First-principles data

O interface diffusion at the Mo(110) ∥ Ru(0001) CSL interface, 15:16 coincidence cell, rotation angle 24.7°, Ru strained by 3% and 0.9% | PBEsol (remark: the same calculation in r2SCAN missed its lab check; an idealized interface) | relative stability of substitutional O (energy above the lowest-energy O state there) 0.48 eV | interstitial O energy relative to the most stable O site there 0.00 eV
O diffusion in bulk Al | PBEsol (remark: the same calculation in r2SCAN missed its lab check) | relative stability of substitutional O (energy above the lowest-energy O state there) 0.69 eV | interstitial O energy relative to the most stable O site there 0.00 eV
O diffusion along the coincidence interface of W(110) with N-terminated TiN(111), matched at 14:13 surface cells, rotated by 0.8°, TiN strained by 0.8% and -2.2% | RPBE (remark: the same calculation in r2SCAN missed its lab check; an idealized interface) | relative stability of substitutional O (energy above the lowest-energy O state there) 0.00 eV | interstitial O energy relative to the most stable O site there 0.28 eV
grain boundary diffusion of O in bcc Ta along the Σ5(310)[001] symmetric tilt boundary | r2SCAN (remark: this method missed its lab check) | relative stability of substitutional O (energy above the lowest-energy O state there) 0.84 eV | interstitial O energy relative to the most stable O site there 0.00 eV